Computed values

Compound; Space group; Theory; N(E) within ~0.2 eV of EF [states/eV per atom]
InGa2AsBi2; Cm; r2SCAN; 0.052